- Zn5Se3Te2 (Imm2), (100) surface, 4.1 Å film: DFT-PBEsol surface formation energy 0.30 J/m2
- fluorite-type strontium chloride(110) slab, film 7.3 angstroms in thickness: DFT-PBE (remark: doubtful: it includes the strain energy of another functional's geometry) surface formation energy 0.28 J/m2
- WMo₂AlN₄(010) slab (Cm, monoclinic), film 4.6 angstroms in thickness: DFT-PBE surface formation energy 1.20 J/m2
- Ga₂AlAsSb₂(112̄0) slab (P3m1, trigonal), film 4.2 angstroms in thickness: SevenNet-l3i5 (machine-learned potential) surface formation energy 0.40 J/m2
- Co₂AlSi₂(112̄0) slab (P3̄m1, trigonal), film 7.8 angstroms in thickness: MACE-MPA-0 (machine-learned potential) surface formation energy 1.57 J/m2
- LaZn₂InAs(100) slab (P4/nmm, tetragonal), film 4.7 angstroms in thickness: MACE-MPA-0 (machine-learned potential) surface formation energy 0.47 J/m2
- cadmium orthosilicate(010) slab (Pbam, orthorhombic), film 4.9 angstroms in thickness: DFT-r2SCAN surface formation energy 1.49 J/m2
- CdInAlO4 (R3m), (11-20) surface, 8.3 Å film: BLYP (remark: doubtful: it includes the strain energy of another functional's geometry) surface formation energy 0.56 J/m2
- LaFeSi(100) slab (P4/nmm, tetragonal), film 10.1 angstroms in thickness: vdW-DF-C09 (remark: doubtful: it includes the strain energy of another functional's geometry) surface formation energy 1.82 J/m2
- HfTiNbN₃(010) slab (Imm2, orthorhombic), film 8.7 angstroms in thickness: DFT-PBEsol surface formation energy 1.62 J/m2
- monoclinic hafnium oxide(010) slab (P2₁/c, monoclinic), film 5.2 angstroms in thickness: DFT-PBEsol surface formation energy 2.69 J/m2
- HfWTe₈(100) slab (P422, tetragonal), film 19.8 angstroms in thickness: DFT-PBEsol (remark: doubtful: it includes the strain energy of another functional's geometry) surface formation energy 0.24 J/m2